DFT results

## Co<sub>2</sub>FeNi [#156]
DFT-PBEsol results
remark: doubtful
length of lattice vector a: 2.451 angstrom
c: 23.88 angstrom

## Ge<sub>2</sub>PbSnTi<sub>4</sub> [#10]
DFT-r2SCAN results
remark: doubtful
c: 7.261 angstrom